* BaCaAl₄O₈ (space group P3̄1m): r2SCAN meta-GGA mean Bader atomic volume of barium 22.3 Å3, mean Bader atomic volume of calcium 12.1 Å3, mean Bader atomic volume of aluminum 3.5 Å3, mean Bader atomic volume of oxygen 16.3 Å3